Q: What does DFT (r2SCAN) give for one argon atom captured by a single vacancy in Al [Fm-3m, No. 225] (Ar adjacent to 12 Al)?
A: The shortest argon-aluminum distance is 2.96 angstrom and the d(Ar–V_Al) with the vacancy at the nearest ideal Al site is 0.00 angstrom.

Q: What does DFT (r2SCAN) give for the V_Ir–Ar complex in IrAl [Pm-3m, No. 221] (Ar adjacent to 8 Al and 6 Ir) (remark: the real crystal is probably full of vacancies, unlike this ideal one)?
A: The shortest argon-aluminum distance is 2.64 angstrom, the shortest argon-iridium distance is 3.06 angstrom and the d(Ar–V_Ir) with the vacancy at the nearest ideal Ir site is 0.00 angstrom.